{"formula": "In-Ga-Zn oxide (amorphous, 4:2:3 metal atomic ratio)", "case": "O atom (bonded to 4 In; 3.14 Å from the defect) at an O vacancy (charge 0; the missing O was bonded to 1 In, 1 Ga and 1 Zn; nearest metals In at 1.4 Å, Zn at 1.9 Å, Zn at 2.7 Å, Ga at 3.1 Å and In at 3.4 Å)", "xc": "HSE06 on r2SCAN geometries", "remark": "such values missed their lab check; a learned potential made the glass", "C_Q(¹⁷O) [MHz]": 1.80}
{"formula": "InGaZnO4 (amorphous, low density, 5.53 g/cm³)", "case": "O atom (bonded to 2 In and 1 Ga; to 2 In and 2 Ga without the defect; 3.04 Å from the defect) at interstitial H (charge -1; as H on metal; nearest metals In at 1.9 Å, In at 2.3 Å, Ga at 3.2 Å, In at 3.2 Å and In at 3.3 Å)", "xc": "r2SCAN", "remark": "such values missed their lab check; a learned potential made the glass; usually not the lowest form at this charge", "C_Q(¹⁷O) [MHz]": 4.17, "asymmetry parameter of the nuclear quadrupole interaction": 0.31}
{"formula": "In-Ga-Zn oxide (amorphous, 2:1:1 metal atomic ratio)", "case": "O atom (bonded to 3 In and 1 Zn; 3.24 Å from the defect) at interstitial H (charge -1; as a hydroxyl; nearest metals In at 2.5 Å, Zn at 2.6 Å, Ga at 2.6 Å, In at 2.6 Å and In at 3.0 Å)", "xc": "HSE06 on r2SCAN geometries", "remark": "such values missed their lab check; a learned potential made the glass; it may ionize in a larger cell; metals trap two of the electrons, and in HSE06 such forms are almost never as stable as charge +1; includes a lasting rearrangement of the glass", "C_Q(¹⁷O) [MHz]": -3.18}
{"formula": "a-In-Zn-O (cation ratio In:Zn = 1:3)", "case": "O atom (bonded to 2 In and 2 Zn; 3.13 Å from the defect) at interstitial H (charge -1; as H on metal; nearest metals Zn at 1.8 Å, Zn at 1.9 Å, In at 2.1 Å, Zn at 2.9 Å and Zn at 3.0 Å)", "xc": "LAK on r2SCAN geometries", "remark": "such values missed their lab check; a learned potential made the glass; usually not the lowest form at this charge", "C_Q(¹⁷O) [MHz]": -1.53}
{"formula": "In-Ga-Zn oxide (amorphous, 1:3:2 metal atomic ratio)", "case": "O atom (bonded to 1 In, 1 Ga and 1 Zn; 2.59 Å from the defect) at an O vacancy (charge 0; the missing O was bonded to 3 In and 1 Ga; nearest metals Ga at 1.7 Å, In at 2.2 Å, In at 2.5 Å, In at 2.6 Å and Zn at 3.1 Å)", "xc": "LAK on r2SCAN geometries", "remark": "such values missed their lab check; a learned potential made the glass", "C_Q(¹⁷O) [MHz]": 5.20}
{"formula": "a-In-Ga-O (cation ratio In:Ga = 1:2)", "case": "O atom (bonded to 3 In and 1 Ga; 3.90 Å from the defect) at interstitial H (charge +1; as a hydroxyl; nearest metals Ga at 2.3 Å, In at 2.5 Å, In at 2.5 Å, Ga at 2.7 Å and Ga at 2.9 Å)", "xc": "LAK on r2SCAN geometries", "remark": "such values missed their lab check; a learned potential made the glass", "C_Q(¹⁷O) [MHz]": -3.01}
{"formula": "In-Ga-Zn oxide (amorphous, 1:4:1 metal atomic ratio)", "case": "O atom (bonded to 2 Ga and 1 Zn; 3.98 Å from the defect) at an O vacancy holding one H (charge +1; as H on metal; the missing O was bonded to 3 Ga; nearest metals Ga at 1.8 Å, Ga at 2.0 Å, Ga at 2.1 Å, Ga at 2.8 Å and Ga at 3.4 Å)", "xc": "r2SCAN", "remark": "such values missed their lab check; a learned potential made the glass", "C_Q(¹⁷O) [MHz]": 6.28, "asymmetry parameter of the nuclear quadrupole interaction": 0.36}
{"formula": "In-Ga-Zn oxide (amorphous, 2:3:1 metal atomic ratio)", "case": "O atom (bonded to 2 In, 1 Ga and 1 Zn; 3.27 Å from the defect) at an O vacancy (charge 0; the missing O was bonded to 1 In, 1 Ga and 1 Zn; nearest metals Ga at 1.4 Å, Zn at 2.0 Å, In at 2.0 Å, In at 3.3 Å and Zn at 3.4 Å)", "xc": "HSE06 on r2SCAN geometries", "remark": "such values missed their lab check; a learned potential made the glass", "C_Q(¹⁷O) [MHz]": -3.35}